Computed values

Compound & Space group & Method & Result \\
\hline
PdGaGe & F-43m, #216 & r²SCAN & palladium 4d occupation number per atom 9.2; centre of gravity of the occupied Pd 4d states with respect to the Fermi energy -4.09 eV; gallium 4s occupation number per atom 1.2; centre of gravity of the occupied Ga 4s states with respect to the Fermi energy -6.51 eV; gallium 4p occupation number per atom 1.9; centre of gravity of the occupied Ga 4p states with respect to the Fermi energy -4.06 eV \\
Co5Ni & Amm2, #38 & r²SCAN & cobalt 3d occupation number per atom 7.8; centre of gravity of the occupied Co 3d states with respect to the Fermi energy -2.77 eV; nickel 3d occupation number per atom 8.8; centre of gravity of the occupied Ni 3d states with respect to the Fermi energy -2.50 eV \\